InGa3AlN5 in R3m, biaxial ε∥ = +1.6%, (0001) plane
functional: HSE06 hybrid DFT
calculated Eg^dir: 1.959 eV
strain energy per atom: 7.630 meV/atom
mean in-plane stress (negative in compression): 6.230 GPa